SeF4 (P21) was studied in vdW-DF-cx (remark: doubtful: it relaxed to a cell whose proportions differ from the given one's by over 8%; without LO-TO splitting), where its highest phonon wavenumber at q = 0 (without LO–TO splitting) equals 645 cm⁻¹.

Within CHGNet 0.3.0 (machine-learned potential), BaMnWO6 (P312) (-1% [11-20] uniaxial strain) (remark: without LO-TO splitting) is found to have a highest phonon wavenumber at q = 0 (without LO–TO splitting) of 685 cm⁻¹.

ZrMo2O8 (Pmn21) was studied in r²SCAN (remark: without LO-TO splitting), where its highest phonon wavenumber at q = 0 (without LO–TO splitting) equals 1015 cm⁻¹.

Within rVV10, PtPdSe4 (P21/c) (+3% biaxial strain in the (001) plane) (remark: without LO-TO splitting) is found to have a highest phonon wavenumber at q = 0 (without LO–TO splitting) of 220 cm⁻¹.